compound, symmetry, method, result
Pd₅ZnAl₆, P2/m, r2SCAN, elastic constant (C46) 0.2 GPa
Ca2LaPt2, P21/m, r2SCAN, elastic constant (C11) 79.8 GPa; elastic constant (C12) 46.2 GPa; elastic constant (C13) 32.8 GPa; elastic constant (C22) 76.2 GPa; elastic constant (C23) 40.6 GPa; elastic constant (C33) 86.7 GPa
Y₅ScIr₆, Cmmm, r2SCAN, elastic constant (C11) 206 GPa; elastic constant (C12) 91.6 GPa; elastic constant (C13) 129 GPa; elastic constant (C22) 205 GPa; elastic constant (C23) 129 GPa; elastic constant (C33) 194 GPa
Zn2TiO4, Imma, r2SCAN, elastic constant (C11) 258 GPa; elastic constant (C12) 99.2 GPa; elastic constant (C13) 151 GPa; elastic constant (C22) 343 GPa; elastic constant (C23) 135 GPa; elastic constant (C33) 227 GPa